DFT results

We ran DFT (r2SCAN) on neutral v_Al (site 1 of 4) in Al4TaTi (Amm2) (36-atom cell, chemical potentials of the pure elements) and found that its formation energy is 1.66 eV. When neutral v_Nb in NbZr3C4 (R-3m) (32-atom cell, chemical potentials of the pure elements) is calculated with DFT (PBE), the formation energy is 7.30 eV. When neutral N_i in B2 AlRu (supercell size: 32 atoms, chemical potential limit: Al-rich) is calculated with DFT (r2SCAN) (remark: doubtful), the formation energy is 0.44 eV. We ran DFT (PBEsol) on neutral v_Ge (site 4 of 4) in ordered Ge0.7Si0.3 (Imm2) (supercell size: 30 atoms, chemical potential limit: Si-rich) (remark: doubtful) and found that its formation energy is 2.67 eV. When a neutral Sc vacancy (site 2 of 2) in GaSc3O6 (R-3) (40-atom cell, from the pure elements) is calculated with DFT (r2SCAN), the formation energy is 13.17 eV. When neutral F_i in rock-salt PbSe (supercell size: 32 atoms, chemical potential limit: Se-rich) is calculated with PET-MAD-S 1.6 (machine-learned potential), the formation energy is -2.83 eV. When a neutral Mo-on-Ta antisite in TaMoS4 (P-6m2) (24-atom cell, from the pure elements) is calculated with optB86b-vdW (remark: doubtful: it includes the strain energy of another functional's geometry), the formation energy is 0.36 eV. When neutral v_As in AlGa2P2As (P3m1) (24-atom cell, chemical potentials of the pure elements) is calculated with PBE+D3 (remark: doubtful: it includes the strain energy of another functional's geometry), the formation energy is 2.86 eV. When neutral v_Se (site 4 of 7) in Ga7InSe7S (P3m1) (48-atom cell, chemical potentials of the pure elements) is calculated with PET-MAD-S 1.6+D3(BJ) (machine-learned potential), the formation energy is 3.40 eV. When neutral v_Mo in beta-MoSi2 (P6222) (supercell size: 27 atoms, chemical potential limit: Si-rich) is calculated with DFT (LDA) (remark: doubtful: it includes the strain energy of another functional's geometry), the formation energy is 1.82 eV. When neutral v_Cd in zinc-blende CdTe (supercell size: 32 atoms, chemical potential limit: Te-rich) is calculated with PBE+D4 (remark: doubtful: it includes the strain energy of another functional's geometry), the formation energy is 1.68 eV. When neutral Ge_Si (site 4 of 4) in ordered PtGe0.5Si0.5 (Pm) (32-atom cell, chemical potentials of the pure elements) is calculated with PET-OMat-S (machine-learned potential), the formation energy is 0.41 eV. We ran PBE+D4 on neutral Bi_Te (6-fold site) in Bi2Te3 (R-3m) (supercell size: 35 atoms, chemical potential limit: Te-rich) (remark: doubtful: it includes the strain energy of another functional's geometry) and found that its formation energy is 1.83 eV. We ran MACE-MPA-0 (machine-learned potential) on neutral C_i in AuNa2 (I4/mcm) (supercell size: 24 atoms, chemical potential limit: Na-rich) and found that its formation energy is 3.26 eV. We ran DFT (PBE) on neutral Al_Ag in AlAg (P-6m2) (supercell size: 36 atoms, chemical potential limit: Al-rich) (remark: doubtful: it includes the strain energy of another functional's geometry) and found that its formation energy is 0.70 eV. When neutral v_Ti in TaTiC2 (R-3m) (28-atom cell, chemical potentials of the pure elements) is calculated with DFT (r2SCAN), the formation energy is 6.42 eV. We ran PET-OMat-S (machine-learned potential) on neutral Hf_Al (site 1 of 4) in ZrHfAl4C5 (R3m) (33-atom cell, chemical potentials of the pure elements) and found that its formation energy is -0.61 eV. When a neutral P vacancy in NiPS3 (C2/m) (30-atom cell, from the pure elements) is calculated with DFT (LDA) (remark: doubtful: it includes the strain energy of another functional's geometry), the formation energy is 0.03 eV. We ran DFT (r2SCAN) on neutral Si_Pb (site 1 of 2) in Pb6SiO8 (P63mc) (30-atom cell, chemical potentials of the pure elements) (remark: doubtful: it includes the strain energy of another functional's geometry) and found that its formation energy is -0.74 eV. We ran DFT (PBEsol) on neutral v_N in Zr4CN3 (Pm-3m) (32-atom cell, chemical potentials of the pure elements) and found that its formation energy is 3.63 eV. We ran DFT (PBEsol) on a neutral Al interstitial in MnZnAl4Te8 (P1) (28-atom cell, from the pure elements) and found that its formation energy is 1.55 eV. When neutral S_i in HfSSe (P-6m2) (24-atom cell, chemical potentials of the pure elements) is calculated with DFT (PBE) (remark: doubtful: it includes the strain energy of another functional's geometry), the formation energy is 0.40 eV. When neutral v_Ta (site 2 of 2) in Ta2AgLiO6 (R3) (40-atom cell, chemical potentials of the pure elements) is calculated with DFT (PBEsol), the formation energy is 13.17 eV. We ran rev-vdW-DF2 on neutral v_Se (site 1 of 3) in MoWSe3Te (P3m1) (24-atom cell, chemical potentials of the pure elements) and found that its formation energy is 3.26 eV.